Computed values

rhombohedral ordered Mg$_{0.5}$Zn$_{0.5}$GeO$_{3}$ (space group R3) was studied in RPBE (remark: doubtful: it includes the strain energy of another functional's geometry), where its formation energy per atom equals -1.65 eV atom⁻¹. A (1 0 0) slab of tetragonal ordered Hf$_{0.5}$Zr$_{0.5}$Se$_{2}$ (space group I-4m2) (7.9 Å thin film) was studied in MACE-MPA-0+D3(BJ) (machine-learned potential), where its surface energy equals 0.49 J/m². Within LDA, a 2D sheet of monoclinic ordered Zr$_{0.5}$Ti$_{0.5}$SnS$_{4}$ (space group P2) (2L) is found to have an ionization potential of 6.67 eV. Within LDA, the (010) surface of HfSiO4 (space group Cmmm) (13.0 Å film) (remark: doubtful: it includes the strain energy of another functional's geometry) is found to have a surface energy of 1.56 J/m².